[HSE06 on r2SCAN geometries] a-InGaZnO₄, Ga atom (bonded to 4 O; 3.40 Å from the defect) at an O vacancy holding two H (charge 0; as two H on metals; the missing O was bonded to 2 In, 1 Ga and 1 Zn; nearest metals In at 2.1 Å, Zn at 2.2 Å, Ga at 2.3 Å, In at 2.6 Å and Zn at 3.0 Å) (remark: such values missed their lab check; a learned potential made the glass; the sign means little, as η is near 1): ⁷¹Ga NMR quadrupolar coupling parameter C_Q = 22.6 MHz